Simulation summary

According to PBEsol on r2SCAN geometries, bismuth substituting for tantalum in hexagonal Ta2AlC (P63/mmc) (remark: not checked against measurements) has a heat of solution of bismuth (references: bulk Bi and bulk Ta) of 5.11 eV.

According to PBEsol on r2SCAN geometries, copper substituting for silicon in orthorhombic dinickel silicide (Pnma) (remark: not checked against measurements) has a heat of solution of copper (references: bulk Cu and bulk Si) of 1.56 eV.

At the r2SCAN+rVV10 on rescaled r2SCAN geometries level, an interstitial nitrogen atom in hexagonal pentatitanium trisilicide (P63/mcm) (most stable site, N next to 6 Ti, N taken from NH3 with release of H2) (remark: not checked against measurements) shows a solution energy E_sol excluding zero-point energy of -3.07 eV and a ZPE-corrected solution energy (ZPE from r2SCAN) of -3.51 eV.

According to RPBE on r2SCAN geometries, indium substituting for silicon in cubic trinickel silicide (Pm-3m) (remark: not checked against measurements) has a heat of solution of indium (references: bulk In and bulk Si) of 1.96 eV.

At the r2SCAN meta-GGA level, an interstitial iodine atom in tetragonal dititanium nitride (P42/mnm) (most stable site, I next to 8 Ti and 3 N, host Ti/N displaced off the lattice sites, I taken from I2 gas) (remark: not checked against measurements; the lowest interstitial has a host atom off its site, which may take a high barrier to reach; in the undisturbed crystal it would dissolve less, bind to vacancies more strongly and perhaps move faster; the small cell strains the interstitial, raising its energy) shows a solution energy E_sol excluding zero-point energy of 6.84 eV and a dissolution energy including zero-point vibrational energy of 6.87 eV.

At the r2SCAN meta-GGA level, amorphous Ir45Ta55 with one added Si atom (relaxed from the largest voids, mean over sites) (remark: not checked against measurements; a learned potential made the glass) shows an insertion energy relative to bulk Si of -0.94 eV and a solution energy at the saddle point of the lowest-barrier hop, relative to bulk Si of 0.36 eV.

At the RPBE on rescaled r2SCAN geometries level, S trapped at a vacancy of N in ZrN (Fm-3m) (S next to 6 Zr, including the vacancy's formation, S taken from S2 gas, removed N referred to the pure element) (remark: not checked against measurements) shows a solution energy E_sol excluding zero-point energy of 1.72 eV and a ZPE-corrected solution energy (ZPE from r2SCAN) of 1.77 eV.

At the RPBE on r2SCAN geometries level, lanthanum substituting for aluminum in tetragonal niobium trialuminide (I4/mmm) (the lowest of the inequivalent sites) (remark: not checked against measurements) shows a heat of solution of lanthanum (references: bulk La and bulk Al) of 3.04 eV.